Task: estimate the DFT-r2SCAN result for an In atom (bonded to 5 O; 3.48 Å from the defect) at interstitial H (charge -1; as a hydroxyl; nearest metals Zn at 2.4 Å, Zn at 2.5 Å, In at 2.6 Å, Zn at 3.0 Å and Ga at 3.4 Å) in am-InGaZnO4 (remark: not checked against measurements; a learned potential made the glass; metals trap two of the electrons, and in HSE06 such forms are almost never as stable as charge +1; without the cell's charged background, about 0.2 eV higher per unit of positive charge; with the core hole its sign may differ).
Answer: In 1s binding energy shift without final-state effects, relative to the In average in the defect-free film 0.40 eV and initial-state In 1s core-level binding energy shift relative to the same atom in the defect-free structure 0.37 eV